Computed values

At the mBEEF level, Ca₄Zn₂As₂BiSb (space group No. 8) (remark: doubtful: it includes the strain energy of another functional's geometry) shows a formation energy of -0.91 eV/atom.
According to OFR2, PrPd₂In (space group No. 225) has a formation energy of -0.70 eV/atom.
At the optB86b-vdW level, WRu₆Si₅ (space group No. 65) (remark: doubtful: it includes the strain energy of another functional's geometry) shows a formation energy of -0.37 eV/atom.
According to PET-OMat-S (machine-learned potential), Ni2AuCuN (space group P4/mmm) has a formation energy of -0.01 eV/atom.
According to MACE-MPA-0+D3(BJ) (machine-learned potential), SnGa₄O₇ (space group No. 7) has a formation energy of -1.85 eV/atom.
At the GGA-PBEsol level, CrAu₅As (space group No. 123) (remark: not the ground state) shows a formation energy of 0.15 eV/atom.
According to r²SCAN, Ag3InAl2Se6 (space group I212121) has a formation energy of -0.67 eV/atom.
When ZrSi (Pnma) is measured, the formation enthalpy is -35.3 kcal/mol, or -0.765 eV/atom (B27, 298 K). At the r²SCAN level, alpha-ZrSi (space group Pnma) shows a formation energy of -0.98 eV/atom.